When an O vacancy in amorphous InGaZnO4 of low density (5.53 g/cm³) (168-atom sample no. 2, Fermi level at the conduction band minimum, against ½O2) is calculated with HISS (remark: a learned potential made the glass; not checked against measurements), the sum of the lowest formation energy and the long-range migration barrier, charge +2 is 5.10 eV.